Simulation summary

C3 Ge3 Sn4 in Imm2 by MACE-MPA-0 (machine-learned potential) (remark: doubtful: it relaxed to a cell whose proportions differ from the given one's by over 8%) -> formation energy 0.57 eV/atom
Hf1 O6 Pb1 Sr2 in Pmm2 by PBE (remark: doubtful: it includes the strain energy of another functional's geometry) -> formation energy -2.57 eV/atom
Ge1 Hf1 Rh1 in P$\bar{6}$2m by SevenNet-0 (machine-learned potential) -> formation energy -0.89 eV/atom
Hf1 Te4 W1 in P3m1 by rev-vdW-DF2 -> formation energy -0.29 eV/atom
Ge1 Ir6 Pb1 in P$\bar{6}$m2 by r²SCAN (remark: doubtful: it includes the strain energy of another functional's geometry) -> formation energy 0.31 eV/atom
trirutile-type NiTa$_2$O$_6$ by PBEsol -> formation energy -2.43 eV/atom
Co1 Rh1 in R$\bar{3}$m by PBEsol -> formation energy 0.08 eV/atom
Hf1 Mo1 N3 Nb1 in Imm2 by PET-OMat-S (machine-learned potential) -> formation energy -1.03 eV/atom
Ag1 Ge1 Zr1 in I4/mmm by LDA (remark: doubtful: it includes the strain energy of another functional's geometry) -> formation energy -0.57 eV/atom
YScAlN3 in C2/m by PBE -> formation energy -1.44 eV/atom
S1 Se3 W2 in P$\bar{3}$m1, P$\bar{3}$m1 ordered phase, 20% dissimilar pairs by SCAN (remark: doubtful: it includes the strain energy of another functional's geometry) -> formation energy -0.59 eV/atom
Mn6ZnGaC2 in P4/mmm by PBE (remark: doubtful: it includes the strain energy of another functional's geometry) -> formation energy -0.07 eV/atom
zinc-blende MoN by PBE -> formation energy -0.09 eV/atom; vs experimental value: MoN (phase not stated): formation enthalpy = -17 kcal/mol
Ge1 Si3 Ta1 Ti1 in C222 by PBEsol -> formation energy -0.56 eV/atom
Pt1 Te4 V1 in P2/m by PBEsol -> formation energy -0.29 eV/atom
Cu2 S4 Sn1 Tl2 in Ibam by PBE -> formation energy -0.30 eV/atom
Ga1 N7 Sc4 Y2 in R3m by PET-OMat-S (machine-learned potential) -> formation energy -1.59 eV/atom
S3 Si4 Sn4 Te9 in P1 by LAK (remark: doubtful: it includes the strain energy of another functional's geometry) -> formation energy -0.20 eV/atom
In2 S1 Se1 in P$\bar{6}$m2 by LDA (remark: doubtful: it includes the strain energy of another functional's geometry) -> formation energy -0.52 eV/atom
N3 Nb1 Ta2 in P3 by RPBE (remark: doubtful: it includes the strain energy of another functional's geometry) -> formation energy -0.98 eV/atom
P2 Sc1 in P6/mmm by PBEsol -> formation energy -0.58 eV/atom
Co3 Pr1 Si2 in Imma by PBE -> formation energy -0.63 eV/atom
C1 Si1 Sn1 Ti1 in Pmn2$_1$ by MACE-MPA-0 (machine-learned potential) (remark: doubtful: it relaxed to a cell whose proportions differ from the given one's by over 8%) -> formation energy 0.04 eV/atom
Bi1 Sb1 in Fm$\bar{3}$m by r2SCAN+rVV10 (remark: doubtful: it includes the strain energy of another functional's geometry) -> formation energy 0.05 eV/atom
Ca5 Cd1 O6 in Cm by PBE+D3(BJ) (remark: doubtful: it includes the strain energy of another functional's geometry) -> formation energy -2.70 eV/atom
Mg5 Se2 Te3 in I$\bar{4}$m2 by LDA -> formation energy -1.00 eV/atom
Ga11 La5 Ni6 in Cmmm by PBE -> formation energy -0.59 eV/atom
Al1 Ga5 N4 P2 in Cm by LAK (remark: doubtful: it includes the strain energy of another functional's geometry) -> formation energy -0.54 eV/atom
CoNi2Sn6 in Immm by PBEsol -> formation energy -0.22 eV/atom
AlB3N3P in Cm by MACE-MPA-0+D3(BJ) (machine-learned potential) -> formation energy -0.64 eV/atom
Ga1 Li1 Se2 in P$\bar{6}$m2 by PBE+D3(BJ) -> formation energy -0.37 eV/atom
Ag1 Cu2 F7 Fe1 in C2/c by PBE+U -> formation energy -1.89 eV/atom